SbFeO3 in R3m, +1.5% uniaxial strain along [0001]; SevenNet-l3i5 (machine-learned potential); atomic volume 13.8 Å^3/atom
WTi3O8 in C2/m, no. 12, under biaxial strain of +2.25% in the (010) plane; CHGNet 0.3.0 (machine-learned potential); atomic volume 11.3 Å^3/atom